Within HISS, an O dangling bond (backed by one Si) near the interface of SiO2 on Si0.75Ge0.25(110) strained to Si (5.8 Å into the amorphous SiO2 from interface 1, Fermi level at the VBM of Si0.75Ge0.25, against H2 molecules) (remark: one site in one model; not checked against measurements) is found to have a ΔEf (q = 0) from the H-terminated site of 3.24 eV and a ΔEf (q = -1) from the H-terminated site of 2.79 eV.

Within HSE06, a silicon dangling bond with three oxygen back bonds near the interface between SiO2 and Si(110) (model 2) (in a-SiO2 3.5 Å from interface 1, Fermi energy at the Si valence-band edge, against the isolated H2 molecule) (remark: one site in one model; not converged with the cell's size; not checked against measurements) is found to have a ΔEf (q = +1) from the H-terminated site of 1.14 eV.